a-SiO2 (4.1 OH/nm²), reaction [C6H4N3]* + HfCp(NMe2)3 → NMe2* + [C6H4N3]Hf(C5H5)(NMe2)2 (HfCp(NMe2)3 = (cyclopentadienyl)tris(dimethylamido)hafnium) at a full inhibitor layer of benzotriazole (bound by benzotriazole + OH* → C6H4N3* + H2O; 2.1 per nm²), A = 1.45 nm², P = 10 Pa | transition-state theory on ωB97M-V//r2SCAN+rVV10 (remark: not checked against measurements; an unconfirmed saddle; one patch of a glass that a learned potential made; the separated products may be too high; the slab has a lower form; with estimated vibrations) | log10 of the net turnover frequency in s⁻¹ at 150 °C, neglecting competing reactions: -5.8 | log10 of the net turnover frequency in s⁻¹ at 250 °C, neglecting competing reactions: -5.7 | log10 of the net turnover frequency in s⁻¹ at 350 °C, neglecting competing reactions: -5.6